Compound	Case	Method	Remark	Harmonic wavenumber [cm-1]
α-cristobalite SiO2(101) surface with 4.9 single silanol groups per nm²	band of the symmetric N-C stretch of CH2 bonded to C and N (mixed with the Si-N stretch of N bonded to two C and Si; C-C stretch of CH3 bonded to C; one mode per cell) at the reacting site after the step O-H* + SiMe3(NEt2) → O-SiMe2(NEt2)* + CH4, computational cell 1.6 nm² in area	r²SCAN+rVV10	such values missed their lab check in r2SCAN+rVV10; the product may have lower forms	894